Calculated properties

Crystal & Space group & experimental value & Theory & Result \\
\hline
monoclinic Au2 Ba1 Cu2 Ni2 Sn2 Zn1 & P2$_{1}$/m, #11 & - & DFT-r2SCAN & calculated density 9.57 g cm⁻³; energy above the convex hull of competing phases 78 meV per atom; energy of cohesion 3.70 eV per atom; electronic DOS g(E$_{F}$) 0.47 per eV per atom \\
Fe2Mo2O9 & Cmc21 & - & r²SCAN+U & calculated density 3.95 g cm⁻³; energy above the convex hull of competing phases 87 meV per atom \\
FeScTaO5 & P21/c & - & r²SCAN+U & calculated density 5.80 g cm⁻³; energy above the convex hull of competing phases 16 meV per atom \\
monoclinic Ir1 O6 Ru1 Te1 & P2$_{1}$, #4 & - & r²SCAN+rVV10 & calculated density 8.18 g cm⁻³; energy above the convex hull of competing phases 38 meV per atom; energy of cohesion 4.85 eV per atom; electronic DOS g(E$_{F}$) 0.15 per eV per atom \\
IrSbTe4 & P21/c & - & r²SCAN+rVV10 & calculated density 7.89 g cm⁻³; energy above the convex hull of competing phases 65 meV per atom; energy of cohesion 3.58 eV per atom \\
monoclinic Ag1 Ni1 Sr1 & P2$_{1}$/m, #11 & - & DFT-r2SCAN & calculated density 5.73 g cm⁻³; energy above the convex hull of competing phases 28 meV per atom; energy of cohesion 3.27 eV per atom; electronic DOS g(E$_{F}$) 0.72 per eV per atom \\
CoBe2 & I4/mmm & - & DFT-r2SCAN & calculated density 5.13 g cm⁻³; energy above the convex hull of competing phases 27 meV per atom; energy of cohesion 4.29 eV per atom; electronic DOS g(E$_{F}$) 0.28 per eV per atom \\
Mg7NiMn6O14 & R-3 & - & r²SCAN+U & calculated density 4.64 g cm⁻³; energy above the convex hull of competing phases 21 meV per atom \\
monoclinic Fe1 Lu4 O10 Sb1 & Pm, #6 & - & r²SCAN+U & calculated density 8.64 g cm⁻³; energy above the convex hull of competing phases 28 meV per atom \\
wurtzite CoO & P6$_{3}$mc, #186 & CoO (Fm-3m): density 6.44 g/cm³ (single crystal, 298 K) & r²SCAN+U & calculated density 5.21 g cm⁻³ \\
tetragonal O5 Ta2 Zn1 & I4$_{1}$/amd, #141 & - & DFT-r2SCAN & calculated density 8.39 g cm⁻³; energy above the convex hull of competing phases 333 meV per atom; energy of cohesion 6.32 eV per atom; electronic DOS g(E$_{F}$) 0.31 per eV per atom \\
triclinic O6 Si1 Ti3 & P$\bar{1}$, #2 & - & r²SCAN+U & calculated density 3.83 g cm⁻³; energy above the convex hull of competing phases 60 meV per atom \\
monoclinic Ge1 In2 Se4 & C2/m, #12 & - & r²SCAN+rVV10 & calculated density 5.89 g cm⁻³; energy above the convex hull of competing phases 64 meV per atom; energy of cohesion 3.38 eV per atom \\
MnCrO3 & Cc & - & r²SCAN+U & calculated density 5.16 g cm⁻³ \\
cubic C1 Ir1 Mn3 & Pm$\bar{3}$m, #221 & - & DFT-r2SCAN & calculated density 10.22 g cm⁻³; energy above the convex hull of competing phases 133 meV per atom; energy of cohesion 5.04 eV per atom; electronic DOS g(E$_{F}$) 0.48 per eV per atom \\
TaNF2 & P21 & - & r²SCAN+rVV10 & calculated density 7.88 g cm⁻³; energy above the convex hull of competing phases -5 meV per atom; energy of cohesion 6.35 eV per atom \\